PBEsol+DMFT gives Ti2Si (I4/mcm) a theoretical E_gap of 0.00 eV.